DFT results

PBEsol ΔSCF on r²SCAN geometries run on 4H-carborundum, complex of a vacancy on the carbon sublattice and germanium incorporated on the silicon sublattice (V_C–Ge_Si), 4H polytype, charge +2, on the C site with 4 Si at 1.89 Å and the Si site with 4 C at 1.89 to 1.90 Å, atom: Ge with 3 C at 1.95 to 1.96 Å, part of the defect (remark: such values missed their lab check) finished: Ge 2p core-level binding energy shift relative to substitutional Ge on the Si site in charge state 0 = 0.80 eV
PBEsol ΔSCF on r²SCAN geometries run on rutile GeO2 (space group P42/mnm), F on O's site next to N on O's site, charge 0, atom: Ge with 1 N at 1.81 Å, 4 O at 1.82 to 1.92 Å and 1 F at 2.08 Å, 1.8 Å from the defect (remark: such values missed their lab check) finished: binding-energy shift of the Ge 2p photoemission peak from its position in the defect-free material = -0.16 eV